DFT results

| compound | case | method | remark | E_coads of both molecules before reaction (negative if bound) [eV] |
|---|---|---|---|---|
| amorphous SiO2 with 4.1 OH per nm² | etch step (*O)2SiF2 + HCl(g) + H2O(g) → (*O)SiClF2 + *OH + H2O(g) (HCl breaking the Si-O back bond, with H2O as the proton's relay; once the site has reacted with 1 HF), at a site where one Si atom starts bonded to F at 1.57, F at 1.58, O at 1.59, O at 1.61 Å, 1.45 nm² cell | HSE06-D3(BJ)//r2SCAN+rVV10 | not checked against measurements; a proton is already shared or passed in the adsorbed state; one patch of a glass that a learned potential made; one site of one small amorphous model; the surface is metastable, as it has a lower form | -1.19 |